Calculated properties

[r2SCAN with HSE06 band edges] Re/Si(001) contact: electron barrier = 0.462 eV, hole barrier = 0.657 eV; vs expt.: Re on Si: Schottky barrier for electrons 0.75 eV (lightly doped n-type, diode saturation current)
[r2SCAN+rVV10 with HSE06 band edges] cubic BN(100) covered by cubic TiN(100), coincidence cell 2 (remark: this method failed a lab check: a barrier's change between two metals on one substrate): electron barrier = 2.41 eV, hole barrier = 3.38 eV
[r2SCAN+rVV10 with HSE06 band edges] Im-3m Mo(110) on P42/mnm MgF2(100), fit 2 (remark: this method failed a lab check: a barrier's change between two metals on one substrate): electron barrier = 2.71 eV, hole barrier = 6.92 eV
[r2SCAN+rVV10 with HSE06 band edges] orthorhombic Ag₅SbS₄(110) covered by tetragonal TaO₂(110) (remark: this method failed a lab check: a barrier's change between two metals on one substrate): electron barrier = 0.0833 eV, hole barrier = 1.40 eV